GaN, Mn dopant on a Ga site, charge +2, spin 1, about C3v symmetry, nucleus: Ga with 4 N at 1.94 to 1.96 Å, 5.53 Å from the atom with the most spin, mean of 6 alike by HSE (remark: the isotropic part lacks core polarization) -> gallium-69 contact hyperfine constant 0.89 MHz, axial hyperfine coupling constant b of ⁶⁹Ga (with A∥ = a + 2b) 0.14 MHz